Calculated properties

| Formula | Symmetry | Case | Method | Remark | Result |
|---|---|---|---|---|---|
| the reaction NH3* + I* → NH2* + HI* on Si-terminated NbSi2(10-12) | - | - | rev-vdW-DF2 | this method missed its lab check | activation barrier from reactants adsorbed at infinite separation 1.37 eV |
| Si nitride Si-N scission by HF (Si(NH2)2F-NHSiH3 cluster, aqueous phase) | - | 2 extra explicit H2O, [etchant] = 1 M, associative pathway | ωB97M-V/C-PCM//B3LYP-D4 | this method missed its lab check; probably overstates the barrier, as another protonated group would leave first; ωB97M-V's Si-N barriers are far below those from measured etch rates | Gibbs free energy of activation ΔG‡ at 25 °C for the greatest climb from the reactants or any previously reached minimum 60.3 kJ/mol; log10 of the per-bond transition state theory rate in s⁻¹ at 25 °C in 1 M etchant 2.2 |
| Cu3/Ta(110) | - | most stable isomer not lying flat on the surface | r2SCAN+rVV10 | - | shortest intracluster Cu–Cu distance 2.32 Å; shortest distance to a surface Ta atom 2.55 Å; net atomic charge summed over the cluster, Bader method -0.91 e; total Hirshfeld spin moment of the cluster 0.0 Bohr magnetons; E_adh, frozen free-cluster reference (positive = bound) 6.74 eV |
| Ru | #194 | free-standing [0001] nanowire (d = 0.8 nm), 16 atoms per unit cell | PBEsol on rescaled r2SCAN geometries | this method missed its lab check on elements' work functions | work function Φ 4.56 eV |
| hydroxylated monoclinic ZrO2(-111) facet bearing 4.5 bridging OH groups per square nanometer | - | reaction O-H* + Hf(MeCp)2Me2 → O-Hf(MeCp)2Me* + CH4 (Hf(MeCp)2Me2 = dimethylbis(methylcyclopentadienyl)hafnium), 1.33 nm² surface unit cell, gas-phase pressure of 10 Pa | transition-state theory on r2SCAN+rVV10 | this method missed its lab check on sticking probabilities; a lower path may exist | log10 of the net rate per site in s⁻¹ at 150 °C, ignoring competing reactions 4.1; log10 of the net rate per site in s⁻¹ at 250 °C, ignoring competing reactions 3.5; log10 of the net rate per site in s⁻¹ at 350 °C, ignoring competing reactions 2.7; log10 of the net rate per site in s⁻¹ at 450 °C, ignoring competing reactions 2.0 |
| NiSi | Pnma | Pd migration by the vacancy mechanism, on Si's site, paired with a vacancy of Si, axes b < a < c | RPBE on r2SCAN geometries | not checked against measurements; an upper bound; activation energies built on it missed their lab check | activation energy for migration in the [010] direction 1.17 eV; upper bound on the 3D migration barrier 1.35 eV; maximum saddle-point energy of the dopant-moving jumps, with the lowest dopant–vacancy pair as zero 0.38 eV |
| gas-phase dissociative electron attachment e⁻ + InH(NEt2) → InH + NEt2⁻ | - | - | PBE0-D3(BJ)//ωB97X-D3(BJ) | not checked against measurements | thermodynamic threshold (T = 0 K) 0.45 eV |
| single Mn atom on unsupported pristine single-layer graphene at 6% equibiaxial tensile strain | - | - | rev-vdW-DF2 on r2SCAN+rVV10 geometries | the same calculation in r2SCAN+rVV10 missed its lab check | adsorption energy at the most stable site, relative to the isolated atom (positive = bound) 0.59 eV; saddle-point energy for permeation relative to the free atom 1.90 eV |
| beta-Si3N4 | - | C interstitial defect, charge +3, Cs symmetry, local vibrational mode: the highest of 3 | PBEsol at r2SCAN's lattice | - | mode frequency (harmonic) 1229 cm⁻¹ |
| Mo(110) surface with a 1/2 ML (2×1) oxygen overlayer in threefold sites | - | C atom (bonded to 4 C) of intact adsorbed tBuCOOH, θ = 0.89 nm⁻² | r2SCAN on r2SCAN+rVV10 geometries | - | net Bader charge of the carbon atom in the ground state 0.12 e |
| OH-terminated a-WO3 (4.1 OH/nm²) as a model for tungsten native oxide | - | bis(tert-butylimido)bis(dimethylamido)molybdenum adsorbed, 1.46 nm² surface unit cell | transition-state theory on optB88-vdW//r2SCAN+rVV10 | not checked against measurements; one patch of a glass that a learned potential made | Arrhenius desorption activation energy of the intact molecule at 250 °C 1.54 eV; base-10 logarithm of the rate constant for desorption of the intact molecule in s⁻¹ at 150 °C 3.4; base-10 logarithm of the rate constant for desorption of the intact molecule in s⁻¹ at 250 °C 6.9; base-10 logarithm of the rate constant for desorption of the intact molecule in s⁻¹ at 350 °C 9.3; base-10 logarithm of the rate constant for desorption of the intact molecule in s⁻¹ at 450 °C 11.0 |
| amorphous In-Ga-Zn oxide (In:Ga:Zn = 1:1:4) | - | O atom (bonded to 1 In, 1 Ga and 1 Zn; 3.65 Å from the defect) at an O vacancy holding one H (charge +1; as H on metal; the missing O was bonded to 4 Zn; nearest metals Zn at 1.9 Å, Zn at 2.1 Å, Zn at 2.4 Å, Zn at 2.8 Å and Zn at 2.9 Å) | LAK on r2SCAN geometries | such values missed their lab check; a learned potential made the glass; the sign means little, as η is near 1 | ¹⁷O quadrupole coupling constant (C_Q) 3.91 MHz |
| δ-Ni2Si(010) with a flat, clean surface | - | minimal surface repeat unit | PBEsol + Boltzmann transport | the same calculation in r2SCAN missed its lab check on pure metals | diffuse scattering fraction 1 - p (0 for specular scattering) 0.300; direction-averaged (ρ − ρ_bulk)·d per surface of a thick film 6.29 μΩ cm nm; surface-scattering contribution to the resistivity–thickness product per surface, thick-film limit, current along [100] 5.94 μΩ cm nm; surface-scattering contribution to the resistivity–thickness product per surface, thick-film limit, current along [001] 6.63 μΩ cm nm; pre-relaxation diffuseness 1 - p of electron scattering (0 if perfectly specular) 0.310; (ρ − ρ_bulk)·d per surface of a thick film in the fully diffuse limit 20.93 μΩ cm nm |
| gas-phase reaction SrCp2 + HF → SrCpF + CpH | - | - | transition-state theory on CCSD(T)//PBE0-D3(BJ) | not checked against measurements; the saddle lies below the separated products; the reactants first form a complex; the barrier from the reactants' complex may be much higher | log10 of the reaction frequency per molecule (s⁻¹) in 100 Pa of co-reactant at 200 °C 6.5; log10 of the reaction frequency per molecule (s⁻¹) in 100 Pa of co-reactant at 300 °C 5.9; log10 of the reaction frequency per molecule (s⁻¹) in 100 Pa of co-reactant at 400 °C 5.5 |
| H:Si(100)-2×1 with both atoms of every dimer singly terminated | - | reaction Si-H* + AlMe2(OiPr) → Si-Me* + AlHMe(OiPr) (ligand's swap with surface hydrogen), 1.18 nm² surface cell | rev-vdW-DF2//r2SCAN+rVV10 | not checked against measurements | adsorption energy E_ads of the reactant (negative = exothermic) -0.56 eV; energy of the separated products relative to the separated reactants -0.03 eV; reaction energy ΔE from non-interacting reactants to adsorbed products, desorption not included -0.37 eV; desorption energy of the gaseous byproduct 0.34 eV |
| atomic Cl adsorbed on bare NiO(100) | - | coverage 0.73 per nm² | r2SCAN+rVV10 | no Hubbard U | substrate deformation energy E_def,sub 0.70 eV; adsorbate-surface interaction energy relative to the deformed fragments -3.03 eV; non-local dispersion part of the adsorption energy -0.14 eV; change in vibrational zero-point energy (ZPE) due to adsorption 0.02 eV; highest harmonic wavenumber of the adsorbate 315 cm⁻¹ |